Simulation summary

We ran LAK on r2SCAN geometries on Zn$_{2}$SnO$_{4}$ (P$_{4122}$) doped to 1.5×10²¹ cm⁻³ with Ta on the Sn sublattice (12.5% of sites) (periodic neutral impurities, r2SCAN lattice of the undoped host, spin-orbit coupling neglected) (remark: the same calculation in HSE06 missed its lab check) and found that its conductivity effective mass along c (pristine host, rigid-band model, same electron density) is 0.460 m₀ and its conductivity effective mass perpendicular to c (pristine host, rigid-band model, same electron density) is 0.470 m₀. We ran HSE06 on r2SCAN geometries on InAlP2 (P-4m2) with Zn on 6.25% of the Al sites (6.8×10²⁰ cm⁻³) (ordered alloy, periodic array of neutral dopants, at the undoped r2SCAN lattice, no spin-orbit coupling) (remark: this method missed its lab check) and found that its optical (conductivity) effective mass of holes in the c direction (undoped host, RBA, same carrier density) is 0.710 m₀ and its optical mass for E ⊥ c in the rigid-band model of the undoped crystal at matched hole density is 0.606 m₀. When wurtzite CdS (P63mc) with Al on 6.25% of the Cd sites (1.2×10²¹ cm⁻³) (periodic array of neutral dopants, at the undoped r2SCAN+rVV10 lattice, no spin-orbit coupling) is calculated with HSE06 on r2SCAN geometries (remark: this method missed its lab check), the conductivity effective mass along c (pristine host, rigid-band model, same electron density) is 0.460 m₀ and the conductivity effective mass perpendicular to c (pristine host, rigid-band model, same electron density) is 0.493 m₀. We ran TASK on r2SCAN geometries on Si3Ge (P-4m2) with Te on 3.12% of the Ge sites (3.8×10²⁰ cm⁻³) (ordered alloy, periodic array of neutral dopants, at the undoped r2SCAN lattice, no spin-orbit coupling) (remark: the same calculation in HSE06 missed its lab check) and found that its conductivity effective mass along c (pristine host, rigid-band model, same electron density) is 0.404 m₀ and its conductivity effective mass perpendicular to c (pristine host, rigid-band model, same electron density) is 0.450 m₀. We ran r²SCAN on the P-4m2 phase of InAlP$_{2}$ with magnesium substituted for 6.25% of its aluminum atoms (6.8×10²⁰ dopants per cm³) (ordered alloy, periodic dopants in charge state q = 0, undoped lattice parameters from r2SCAN, w/o SOC) (remark: the same calculation in HSE06 missed its lab check) and found that its optical (conductivity) effective mass of holes in the c direction (undoped host, RBA, same carrier density) is 0.747 m₀ and its optical mass for E ⊥ c in the rigid-band model of the undoped crystal at matched hole density is 0.625 m₀.